Computed values

According to r2SCAN+rVV10, VTaHf₂S₈ (space group P3m1) has a magnetic moment of 0.09 μ_B/atom. At the HSE06 level, B2 CoFe shows a magnetic moment of 2.50 μ_B/atom. In experiments on it, the saturation moment per atom is 2.4 μB (nearly complete atomic order). At the r²SCAN level, Pr2Zr2O5S2 (space group I4/mmm) (at 10 GPa) shows a magnetic moment of 0.36 μ_B/atom. At the LDA level, AlNiPt₂Co₂ (space group C2/m) (120° magnetic spiral) shows a magnetic moment of 0.00 μ_B/atom.